Simulation summary

Compound & Space group & Theory & Result \\
\hline
triclinic C15H16N2O3S & P-1 & r2SCAN+rVV10 & energy above hull 187 meV/atom; cohesive energy 4.91 eV/atom; density 1.45 g/cm³ \\
trigonal HgGeS & P3m1 & r2SCAN+rVV10 & mean Bader basin volume (Hg) 31.4 Å³; mean Bader basin volume (Ge) 19.1 Å³; mean Bader basin volume (S) 24.5 Å³ \\
orthorhombic Ca2RuZn2 & Immm & r2SCAN meta-GGA & states at the Fermi level per eV per atom of its element (Ca 3d) 0.33; states at the Fermi level per eV per atom of its element (Ru 4d) 0.97; states at the Fermi level per eV per atom of its element (Zn 3d) 0.018 \\
monoclinic Sc(OH)2Cl & P2_1/m & HSE06 hybrid DFT & theoretical band gap 5.1 eV \\
triclinic C13H14N6O2 & P-1 & r2SCAN+rVV10 & electrons per atom (filled shells, C 2p) 2.7; band centre from the valence band top (filled shells, C 2p) -5.17 eV; electrons per atom (filled shells, H 1s) 0.7; band centre from the valence band top (filled shells, H 1s) -5.57 eV; electrons per atom (filled shells, O 2p) 4.5; band centre from the valence band top (filled shells, O 2p) -3.85 eV \\
monoclinic Hg2PdNpO6 & C2/m & HSE06 hybrid DFT & theoretical least direct gap 2.47 eV \\
rhombohedral LaPd2Ag & R-3m & r2SCAN meta-GGA & mean interband ε2 from 800 to 2500 nm 22 \\
rhombohedral CsPrS2 & R-3m & r2SCAN+rVV10 shifted to the HSE06 gap & refractive index at long wavelengths 2.17; electronic permittivity 4.72; refractive index at 589 nm 2.28; birefringence at long wavelengths 0.078; birefringence at 589 nm 0.100; Abbe number 14 \\
monoclinic C6H9NO5S & P2_1 & HSE06 hybrid DFT & theoretical least direct gap 4.94 eV; theoretical band gap with spin-orbit coupling 4.90 eV \\
tetragonal GdBi2O4I & P4/mmm & r2SCAN meta-GGA & electron density of states mass 0.26 m_e; effective density of conduction states at 300 K 3.3e+18 per cm³; distance to the next conduction band of its spin 1.56 eV; hole mass 0.77 m_e; hole density of states mass 3.3 m_e; effective density of valence states at 300 K 1.5e+20 per cm³ \\
orthorhombic La4InSi3 & Pmm2 & r2SCAN meta-GGA & electrons per atom (filled shells, In 5p) 2.1; band centre from the Fermi level (filled shells, In 5p) -1.88 eV; electrons per atom (filled shells, Si 3p) 2.8; band centre from the Fermi level (filled shells, Si 3p) -2.40 eV \\
LiCaNp2O8 & Cm & r2SCAN+U & field gradient Vzz (Li) -0.046 ×10²¹ V/m²; field gradient's asymmetry (Li) 0.74; quadrupole coupling size (Li) 0.045 MHz; highest NQR line (Li) 0.024 MHz; field gradient Vzz (Ca) 2.20 ×10²¹ V/m²; field gradient's asymmetry (Ca) 0.59 \\
orthorhombic CrCoB & Pnma & r2SCAN meta-GGA & quadrupole coupling size (Co) 24.7 MHz; highest NQR line (Co) 4.92 MHz; field gradient Vzz (B) 0.40 ×10²¹ V/m²; field gradient's asymmetry (B) 0.45; quadrupole coupling size (B) 0.388 MHz; highest NQR line (B) 0.200 MHz \\
TaNi8 & I4/mmm & r2SCAN meta-GGA & mean Bader basin volume (Ta) 12.0 Å³; mean Bader basin volume (Ni) 11.1 Å³ \\
rhombohedral MgFe2PaO6 & R3 & r2SCAN+U & volume 12 Å³ per atom \\
monoclinic CaMgCu & P2_1/c & r2SCAN meta-GGA & mean Bader charge (Ca) 1.30 e; mean Bader charge (Mg) 0.86 e; mean Bader charge (Cu) -2.16 e \\
Ti2Ni12P7 & P-6 & r2SCAN meta-GGA & mean Bader basin volume (Ti) 10.1 Å³; mean Bader basin volume (Ni) 10.1 Å³; mean Bader basin volume (P) 13.9 Å³ \\
hexagonal LaFe4B & P6/mmm & r2SCAN meta-GGA & mean Bader charge (La) 1.32 e; mean Bader charge (Fe) -0.10 e; mean Bader charge (B) -0.90 e \\
monoclinic RbErBeF6 & P2_1/m & r2SCAN meta-GGA & electron mass (along [101]) 0.57 m_e; electron mass (along b) 0.58 m_e; electron mass (at 6° from [10−1]) 0.63 m_e \\
Sc2Ni2Cu & Immm & r2SCAN meta-GGA & resistivity times mean free path along worst axis 24.5 ×10⁻¹⁶ Ω m² \\
RbTlMo2O8 & P-3m1 & r2SCAN meta-GGA & field gradient Vzz (Mo) 1.25 ×10²¹ V/m²; field gradient's asymmetry (Mo) 0.00; quadrupole coupling size (Mo) 0.664 MHz; highest NQR line (Mo) 0.199 MHz \\
tetragonal Ta2FeIr9 & P4/mmm & r2SCAN meta-GGA & mean Bader basin volume (Ta) 11.0 Å³; mean Bader basin volume (Fe) 9.3 Å³; mean Bader basin volume (Ir) 15.9 Å³ \\
triclinic K3AlP2 & P-1 & r2SCAN+rVV10 & nearest neighbours (Al–P) 2.23 Å; nearest neighbours (K–P) 3.07 Å; nearest neighbours (K–K) 3.10 Å \\
Ca4RhZn & C2/c & r2SCAN meta-GGA & formation energy -0.3 eV per atom \\